DFT results

Formula & Space group & System & Method & Result \\
\hline
LaCu$_{4}$Zn$_{8}$ & I4/mmm & - & DFT (r2SCAN) & V/N 14.8 A^3/atom \\
V$_{2}$Rh$_{3}$Ir$_{3}$ & Pmmm & - & DFT (r2SCAN) & mean Bader atomic volume of vanadium 8.7 Å³; mean Bader atomic volume of rhodium 14.2 Å³; mean Bader atomic volume of iridium 16.3 Å³ \\
Y$_{4}$HfZn$_{5}$ & P4/mmm & - & DFT (r2SCAN) & yttrium 4d density of states at the Fermi energy per eV per yttrium atom 1.40; hafnium 5d density of states at the Fermi energy per eV per hafnium atom 1.01; zinc 3d density of states at the Fermi energy per eV per zinc atom 0.022 \\
Y$_{5}$GaSe$_{5}$ & C2/m & - & r2SCAN+rVV10 & modulus of elasticity in shear 40.8 GPa; Young's modulus E 100 GPa; Poisson coefficient 0.23; crystallographic density D$_{x}$ 5.23 g/cc; modulus of hydrostatic compression 61.7 GPa; elastic anisotropy (universal index) 0.76 \\
Cs$_{3}$Dy$_{2}$YTe$_{6}$ & C2/m & - & r2SCAN+rVV10 shifted to the HSE06 gap & n(0) 2.46; electronic part of the relative permittivity (ε$_{el}$) 6.07; n at 589 nm 2.74; birefringence in the long-wavelength limit 0.105; Δn at 589 nm 0.196; direct absorption edge (α = 1 μm⁻¹) 2.83 eV \\
Fr$_{3}$CmSb$_{2}$O$_{6}$ & P$\bar{3}$m1 & - & hybrid DFT (HSE06) & computed band gap 3.60 eV \\
ZrNbFe$_{4}$ & F$\bar{4}$3m & - & r2SCAN+SOC & Zr orbital magnetic moment (spin quantization axis along a) -0.011 μ_B; Nb orbital magnetic moment (spin quantization axis along a) -0.010 μ_B; Fe orbital magnetic moment (spin quantization axis along a) 0.040 μ_B \\
La$_{2}$MgAg$_{2}$ & P4/mbm & - & DFT (r2SCAN) & mean Bader atomic volume of lanthanum 25.9 Å³; mean Bader atomic volume of magnesium 20.0 Å³; mean Bader atomic volume of silver 33.6 Å³ \\
C$_{13}$H$_{20}$O$_{6}$S & P$\bar{1}$ & - & r2SCAN+rVV10 shifted to the HSE06 gap & n(0) 1.64; electronic part of the relative permittivity (ε$_{el}$) 2.68; n at 589 nm 1.65; birefringence in the long-wavelength limit 0.058; Δn at 589 nm 0.060; Abbe no. 71 \\
CoPd$_{6}$Cu & Fm$\bar{3}$m & - & DFT (r2SCAN) & unscreened free-carrier plasma energy ħω_p 5.90 eV; lowest plasmon energy ħω_pl 7.70 eV; Q$_{LSP}$ (−ε′/ε″) at 633 nm 0.78; solar absorptance of an opaque sample 27 %; visible transmittance T$_{vis}$ at a film thickness of 10 nm 24 %; average interband contribution to Im(ε) in the 800–2500 nm range 49 \\
MgZrCu & P$\bar{6}$2m & - & DFT (r2SCAN) & mean Zr spin magnetic moment including the spin polarization it induces 0.55 μ_B \\
SrInMoF$_{6}$ & P$\bar{3}$1c & - & r2SCAN+U & VB effective density of states at room temperature 6.3e+19 cm^-3; valence-band separation E$_{v1}$ − E$_{v2}$ within the VBM spin channel 0.24 eV; energy distance to the opposite-spin VBM 0.47 eV \\
SrPd$_{4}$Bi$_{12}$ & Im$\bar{3}$ & - & r2SCAN+rVV10 & mean Bader atomic volume of strontium 22.1 Å³; mean Bader atomic volume of palladium 21.1 Å³; mean Bader atomic volume of bismuth 31.6 Å³ \\
Zr2NbIr & P4/mmm & - & DFT (r2SCAN) & real part of the dielectric function at 633 nm -6.6; imaginary part of the dielectric function at 633 nm 25 \\
La$_{3}$SnSb$_{2}$ & Immm & - & r2SCAN+rVV10 & L* (CIELAB colour) 64; redness (a*) 2; yellowness (b*) -2; chroma in the CIE L*a*b* colour space 3 \\
Be$_{2}$MnI$_{8}$ & C2/m & - & r2SCAN+U+rVV10 & magnetization M 0.27 Bohr magnetons per atom \\
IrNiTlCl₆ & P312 & - & r2SCAN+U+rVV10 & valence-band separation E$_{v1}$ − E$_{v2}$ within the VBM spin channel 0.00 eV \\
La$_{2}$IrPd$_{3}$Sb$_{4}$ & P$\bar{4}$m2 & 193Ir Mössbauer parameters & DFT (r2SCAN) & Ir isomer shift δ (vs. Ir metal) -0.88 mm/s \\
ZrRuSi & Pnma & - & DFT (r2SCAN) & zirconium 4d density of states at the Fermi energy per eV per zirconium atom 0.38; ruthenium 4d density of states at the Fermi energy per eV per ruthenium atom 0.34; silicon 3p density of states at the Fermi energy per eV per silicon atom 0.12 \\
Y$_{3}$Au$_{2}$Al & P4/mmm & - & DFT (r2SCAN) & density of states at the Fermi level with spin-orbit coupling 0.49 per eV per atom \\
Pd9ZnBi2 & P4/mmm & - & DFT (r2SCAN) & 400–700 nm absorption cross section per volume of a sphere in water in the small-particle limit 12 μm²/μm³; 700–1350 nm absorption cross section per volume of a sphere in water in the small-particle limit 2.8 μm²/μm³ \\
LaPdZn$_{2}$Si & Imm2 & - & DFT (r2SCAN) & lanthanum 5d density of states at the Fermi energy per eV per lanthanum atom 0.97; lanthanum 4f density of states at the Fermi energy per eV per lanthanum atom 0.077; palladium 4d density of states at the Fermi energy per eV per palladium atom 0.17; zinc 3d density of states at the Fermi energy per eV per zinc atom 0.012; silicon 3p density of states at the Fermi energy per eV per silicon atom 0.29 \\
CaPdScO4 & C2/c & - & r2SCAN shifted to the HSE06 gap & computed offset of the absorption onset above the band gap 0.25 eV; direct absorption edge (α = 10 μm⁻¹) 2.30 eV; direct absorption coefficient at 589 nm 0.00 per μm; ideal solar conversion efficiency of a 0.5 micron thick PV cell without phonon-assisted absorption 13.9 % \\
CaYZn2 & Fm-3m & - & DFT (r2SCAN) & elastic constant C$_{11}$ 82.2 GPa; elastic constant C$_{12}$ 36.2 GPa; elastic constant C$_{44}$ 44.8 GPa \\
FrRbNaSb & P$\bar{3}$m1 & 121Sb Mössbauer parameters & r2SCAN+rVV10 & chemical isomer shift of antimony with respect to InSb 0.86 mm/s; Sb quadrupole coupling constant 0.16 mm/s; electric field gradient V$_{zz}$ at Sb -0.36 ×10²¹ V/m²; electric field gradient asymmetry η at the antimony nucleus 0.00 \\
BaHg$_{3}$Sb & I4mm & - & r2SCAN+rVV10 & reflectance at a wavelength of 450 nm 52 %; reflectance at a wavelength of 550 nm 55 %; reflectance at a wavelength of 633 nm 52 %; reflectance at a wavelength of 650 nm 51 % \\
Cs5KH6 & C2/m & - & r2SCAN+rVV10 shifted to the HSE06 gap & direct absorption edge (α = 1 μm⁻¹) 3.32 eV; computed offset of the absorption onset above the band gap 0.04 eV; direct absorption edge (α = 10 μm⁻¹) 4.04 eV; direct absorption coefficient at 589 nm 0.00 per μm; ideal solar conversion efficiency of a 0.5 micron thick PV cell without phonon-assisted absorption 2.1 % \\
Hf$_{3}$MoFe$_{8}$ & R3m & - & r2SCAN+SOC & magnetic anisotropy constant K -0.42 MJ/m³; E$_{MCA}$ -0.055 meV per magnetic atom; magnetization due to electron spin 1.16 T \\
NaOs$_{2}$F$_{11}$ & I4/mcm & - & DFT (r2SCAN) & atomization energy per atom with SOC 4.03 eV per atom \\
Y5Pd2In & I4/mcm & - & DFT (r2SCAN) & plasma energy ħω_p 2.11 eV; Fermi velocity v$_{F}$ (rms) 2.17 ×10⁵ m/s; ρ$_{0}$ × λ 26.5 ×10⁻¹⁶ Ω m²; lowest Drude plasma frequency 2.07 eV; largest principal plasma frequency 2.20 eV; figure of merit ρλ along the optimal transport axis 25.0 ×10⁻¹⁶ Ω m² \\
Mg4Ni5Bi4 & R3m & - & DFT (r2SCAN) & elastic constant C$_{11}$ 130 GPa; elastic constant C$_{12}$ 61.1 GPa; elastic constant C$_{13}$ 50.2 GPa; elastic constant C$_{33}$ 140 GPa; elastic constant C$_{44}$ 36.6 GPa; elastic constant C$_{14}$ 7.8 GPa \\
Ti$_{3}$NiIr$_{2}$ZnAl$_{2}$ & Amm2 & - & DFT (r2SCAN) & 400–700 nm absorption cross section per volume of a sphere in water in the small-particle limit 11 μm²/μm³; 700–1350 nm absorption cross section per volume of a sphere in water in the small-particle limit 3.0 μm²/μm³ \\